{"compound": "hydroxylated α-cristobalite SiO2(101) (single silanols, 4.9 OH/nm²)", "system": "Ga atom (in C2H6GaO3; bonded to O and C, and to 2 O of the surface) of the adsorbed product of the step O-GaMe2* + O3 → O-GaMe(OOOMe)* (earlier: GaMe3 binds at O-H and loses Me as CH4), coverage 0.61 per nm²", "method": "HSE06 ΔSCF on r2SCAN+rVV10 geometries", "remark": "not checked against measurements; the product may have lower forms", "core-level Ga 2p3/2 binding-energy shift (relative to Ga bonded to 3 C in gaseous GaMe3) [eV]": 0.44}
{"compound": "amorphous Ga2O3 (a-Ga2O3)", "system": "O atom (neighbours Ga at 1.88 Å (which has 4 O), Ga at 1.91 Å (4 O), Ga at 2.20 Å (5 O), Ga at 2.20 Å (6 O); 3.96 Å from the defect) at an O vacancy holding one H (charge +1; as H on metal; the missing O was bonded to 3 Ga; nearest metals Ga at 1.8 Å, Ga at 2.1 Å, Ga at 2.4 Å, Ga at 3.2 Å and Ga at 3.5 Å)", "method": "LAK ΔSCF on r2SCAN geometries", "remark": "not checked against measurements; a learned potential made the glass; without the cell's charged background, about 0.2 eV higher per unit of positive charge", "core-level O 1s binding-energy shift (relative to its element's mean in the defect-free film) [eV]": 0.40}